DFT results

## decomposition of SiH2I2* to SiH2I* + I* over Ni/Si-terminated NiSi(111) in the presence of coadsorbed CO (8.6 nm⁻²), slab area 1.16 × 10⁻¹⁴ cm² per cell
harmonic transition-state theory on optB88-vdW//rev-vdW-DF2 results
remark: the same calculation in rev-vdW-DF2 missed its lab check on clean surfaces' barriers; the layer rearranges into a higher form than its reference, and a lower one may exist
log10 γ (reaction probability per gas-phase collision with the surface, no blocking by the layer, 300 °C): -17.7

## SiH2CH3 on the Si-terminated (10-12) surface of NbSi2 precovered with 6.5 Br/nm², slab area 1.53 × 10⁻¹⁴ cm² per cell
optB88-vdW//rev-vdW-DF2 results
remark: the same calculation in rev-vdW-DF2 missed its lab check on clean surfaces; the surface itself rearranges
ΔEf (vs. CH4(g), SiH4(g), H2(g)): 0.10 eV
weakening of adsorption relative to the clean surface (positive if weaker): 0.74 eV

## a shorted capacitor of polar (Pca21) HfO2 (001) between Ti-ended TiN(111) electrodes, 8 cation planes thick, rock-salt TiN strained to fit the film, abrupt single-domain model, polarization counted from cubic fluorite, with 1 O added for each outermost cation at its top interface, polarized away from the top interface
r²SCAN+rVV10 results
remark: the same calculation in HSE06 missed its lab check
electron barrier height for polarization directed away from the interface: 1.54 eV
Schottky barrier for electrons ΦBn (P toward the contact): 1.30 eV
p-type Schottky barrier with polarisation pointing away from the interface: 3.41 eV
depth of the valence-band maximum below the electrode Fermi level (P toward the interface): 3.65 eV

## 4H-SiC (space group #186), substitutional vanadium impurity at the Si site adjacent to a substitutional Mg impurity at the Si site, 4H polytype, charge 0, spin 1/2, on the hexagonal site of Si and the quasi-cubic site of Si, about C1 symmetry, nucleus: V with 4 C at 1.82 to 1.94 Å, part of the defect, 4.98 Å from the atom with the most spin
PBEsol on HSE06 geometries results
remark: not checked against measurements
vanadium-51 quadrupolar coupling CQ: 3.38 MHz